DFT results

the Wannier-Mott model (on r²SCAN's masses and permittivity) gives TlInCl2 (space group P2_1/m) a computed exciton binding energy included in the optical gap of 0.12 eV.
the Wannier-Mott model (on r²SCAN's masses and permittivity) predicts that Li2Mg5Ge2Te8 (space group P-3m1) (remark: by the Wannier-Mott model) has a computed exciton binding energy included in the optical gap of 0.03 eV.
the Wannier-Mott model (on r²SCAN's masses and permittivity) gives beta-gallium(II) sulfide (remark: by the Wannier-Mott model) a computed exciton binding energy included in the optical gap of 0.07 eV.
the Wannier-Mott model (on r²SCAN's masses and permittivity) predicts that Tl2MgSiSe4 (space group Cm) (remark: by the Wannier-Mott model) has a computed exciton binding energy included in the optical gap of 0.11 eV.